gaseous GaMe2(NiPr2)⁻, doublet, anion of: (diisopropylamido)dimethylgallium | ωB97X-D3(BJ) (remark: the ion is at best metastable) | Hirshfeld charge of the gallium atom 0.10 e | Hirshfeld charge on each CH3 ligand -0.32 e | Hirshfeld charge on the diisopropylamido ligand -0.46 e | Hirshfeld ρ<sub>s</sub>(Ga) 0.66 | Hirshfeld fragment spin population per methyl ligand 0.1 | Hirshfeld spin population on the diisopropylamido ligand 0.15
yttrium-doped wurtzite Al<sub>0.75</sub>Sc<sub>0.25</sub>N (8.33% of cation sites), (0001) film, +2% epitaxial strain, one Al<sub>32</sub>Sc<sub>12</sub>Y<sub>4</sub>N<sub>48</sub> SQS supercell, single-domain state | PBEsol (remark: the same calculation in r2SCAN+rVV10 missed its lab check) | clamped-film piezoelectric coefficient d<sub>33</sub>,f along the film normal 19.50 pm/V
the reaction Ni(CH2CHCH2)(Cp)* + H* → Ni(CH2CHCH2)* + CpH* on Al/Ni-terminated NiAl(110) | RPBE//rev-vdW-DF2 (remark: the path may rise further; only an estimate, as no saddle converged) | barrier height from the separately adsorbed reactants 2.22 eV
reaction Co(EtCp)* + O* → Co* + cyclo[C(CH2CH3)(O)CHCHCHCH]* on Co(0001) | RPBE//rev-vdW-DF2 (remark: this method puts whole depositions too far uphill) | energy change of the surface reaction, each species adsorbed on its own 1.81 eV
otherwise clean Si(001)-2×1 at ε∥ = −1.5%, reaction SiH2* → SiH* + H* (decomposition of an adsorbed fragment; the group's H moves to a surface Si atom that is two bonds from its site) bridging the two atoms of one dimer (Si and Si), 2.29 nm² surface cell | transition-state theory on r2SCAN+rVV10 (remark: this method missed its lab check on barriers; the path was followed in a higher electronic state) | lg(k/s⁻¹) at 400 °C 5.4 | lg(k/s⁻¹) at 600 °C 7.1 | lg(k/s⁻¹) at 800 °C 8.2 | lg(k/s⁻¹) at 1000 °C 9.0
the gas-phase dissociation SiH3(NSi2H6) → SiH3 + NSi2H6 | PBE0-D3(BJ)//ωB97X-D3(BJ) (remark: not checked against measurements) | bond cleavage energy at 0 K 4.45 eV
reaction Ir(C2H4)2(acac)(g) + 3 NH3(g) → Ir(s) + 2 C2H4(g) + 3 HCN(g) + 2 CO(g) + 13/2 H2(g), acac: acetylacetonate | rev-vdW-DF2 (remark: this method missed its lab check, putting depositions too far uphill) | ΔE<sub>rxn</sub> (electronic) 9.33 eV | reaction free energy at 200 °C with each gas at 1 bar 1.24 eV | reaction free energy at 300 °C with each gas at 1 bar -0.08 eV | reaction free energy at 400 °C with each gas at 1 bar -1.42 eV
InGaZnO<sub>4</sub> (amorphous, low density, 5.53 g/cm³), O atom (neighbours Ga at 1.83 Å (which has 4 O), Zn at 1.96 Å (4 O), In at 2.06 Å (5 O)), melt-quench model no. 4, without defects, 1 eV smearing, energy calibration from the experimental ZnO peak position | LAK with a full core hole on r2SCAN geometries (remark: such values missed their lab check; a learned potential made the glass) | O K-edge onset energy (σ = 0.25 Mb) 531.28 eV | absorption-weighted mean photon energy ⟨E⟩ at the O K edge from 528 to 548 eV 538.45 eV | oxygen K-edge absorption peak energy (1st of 2 peaks) 534.3 eV | E<sub>peak</sub> (O K-edge XAS, 2nd of 2 peaks) 540.5 eV